First-principles data

## tetragonal Cr3Mn [P4/mmm]
r2SCAN + spin-orbit coupling results
magnetic anisotropy energy density: -0.056 MJ/m³
E_MCA: -0.0047 meV per magnetic atom
spin magnetization: 0.19 T

## hexagonal Sc3Ir2In3 [P-62m]
r2SCAN results
In 5p orbital occupancy per atom: 2.3
occupied In 5p band centre relative to EF: -2.88 eV